- Pd2In3 (space group P-3m1), -2.4% equibiaxial strain in (0001), other strain components zero: HSE03 (remark: doubtful: the k-mesh, or the interpolation on it, may be too coarse; without LO-TO splitting) top optical phonon 193 cm-1
- zinc germanium phosphide (space group P-4m2), biaxially strained by +3% in the (001) plane: HSE06 calculated smallest direct gap 0.832 eV; vs experiment: unstrained ZnGeP2 (chalcopyrite, I-42d): smallest direct gap 2.34 eV (298 K, at Gamma)